Calculated properties

La2CuTiO6 (No. 14) | r2SCAN meta-GGA | me* along b: 1.4 m₀ | electron mass parallel to the a-axis: 1.5 m₀
K3Sr2MoO6 (No. 12) | r2SCAN+U | electron mass parallel to the a-axis: 2.9 m₀ | out-of-plane (⊥ ab) electron effective mass m*: 22 m₀ | me* along b: 30 m₀
Ag8SiTe6 (No. 31) | r2SCAN+rVV10 | conduction-band effective mass along c: 0.27 m₀ | me* along b: 0.29 m₀ | electron mass parallel to the a-axis: 0.31 m₀
CsLiY2O4 (No. 63) | r2SCAN meta-GGA | electron mass parallel to the a-axis: 0.37 m₀ | me* along b: 1.0 m₀ | conduction-band effective mass along c: 1.4 m₀
Fr2AgBi (Cmcm) | r2SCAN+rVV10 | conduction-band effective mass along c: 0.16 m₀ | me* along b: 0.17 m₀ | electron mass parallel to the a-axis: 0.17 m₀
K2PmYS4 (No. 10) | r2SCAN+rVV10 | me* along b: 0.52 m₀ | electron mass parallel to the a-axis: 0.56 m₀ | out-of-plane (⊥ ab) electron effective mass m*: 0.76 m₀
LaCuSnS3 (No. 63) | r2SCAN meta-GGA | electron mass parallel to the a-axis: 0.50 m₀ | conduction-band effective mass along c: 2.0 m₀ | me* along b: 2.9 m₀
Ra2SnO4 (No. 139) | r2SCAN meta-GGA | effective mass of electrons in the (001) plane: 0.33 m₀ | conduction-band effective mass along c: 0.32 m₀
C6H4CdN6O8Pb2 (No. 15) | r2SCAN+rVV10 | electron effective mass m* along a direction tilted 8° from the reciprocal axis a*: 1.2 m₀ | electron effective mass in a direction tilted 8 degrees from the c axis: 5.9 m₀ | me* along b: 7.8 m₀
V(PO4)(OH) (C2/c) | r2SCAN+U | electron effective mass at 11° from c*: 1.6 m₀ | electron effective mass at 11° from the a axis: 2.2 m₀ | me* along b: 5.4 m₀
KPd(SO4)2 (No. 12) | r2SCAN meta-GGA | me* along b: 0.82 m₀ | electron mass parallel to the a-axis: 5.7 m₀
SrCa2Br6 (No. 12) | r2SCAN+rVV10 | me* along b: 0.64 m₀ | electron effective mass at 16° from c*: 0.81 m₀ | electron effective mass at 16° from the a axis: 1.1 m₀